Within DFT (PBEsol), ClF3Li4 (No. 221) is found to have a mean atomic volume of 10.5 Å^3/atom.